compound & space group & case & method & remark & substitution energy [eV] \\
\hline
Cd3Hg4STe6 & P1 & substitutional zinc impurity at the mercury site (Zn_Hg) (site 2 of 4), 1 of 8 replaced & DFT (LDA) & doubtful: it includes the strain energy of another functional's geometry & -0.55 \\
YCu6O8 & Fm-3m & substitutional nitrogen impurity at the oxygen site (N_O), 1 of 32 replaced & DFT (PBEsol) & - & 3.29 \\
Fr3Bi & Fm-3m & Te substituting for Bi, 1 in 8 & SOGGA11 & doubtful: it includes the strain energy of another functional's geometry & -1.03 \\
Sc2GeTe & R-3m & substitutional arsenic impurity at the tellurium site (As_Te), 1 of 7 replaced & r²SCAN+D3(BJ) & - & 0.43 \\
SrAuSi & P-6m2 & substitutional gallium impurity at the silicon site (Ga_Si), 1 of 8 replaced & DFT (r2SCAN) & - & 0.08 \\
Sn3Ge8Si3 & Cm & Al substituting for Ge (site 5 of 8), 1 in 16 & DFT (r2SCAN) & - & 0.05 \\
TiNiSi & P-62m & substitutional gallium impurity at the silicon site (Ga_Si) (next to 3 Ni and 6 Ti), 1 of 9 replaced & PET-OMat-S (machine-learned potential) & - & 1.02 \\
La6CoZn2 & P-62m & Cu substituting for Zn, 1 in 6 & PET-MAD-S 1.6 (machine-learned potential) & - & 0.49 \\
BaMgCu2 & R-3m & substitutional gallium impurity at the magnesium site (Ga_Mg), 1 of 8 replaced & DFT (r2SCAN) & - & -0.72 \\
Ca2In8Ga & Cmmm & substitutional cadmium impurity at the indium site (Cd_In) (site 3 of 3), 1 of 24 replaced & PET-MAD-S 1.6 (machine-learned potential) & - & -0.03 \\
In3Ga3P4As2 & P1 & substitutional tin impurity at the arsenic site (Sn_As) (site 1 of 2), 1 of 6 replaced & DFT (PBEsol) & - & 1.69 \\
LaCu10In & Pmmm & substitutional platinum impurity at the copper site (Pt_Cu) (site 3 of 5), 1 of 20 replaced & DFT (r2SCAN) & - & -1.04 \\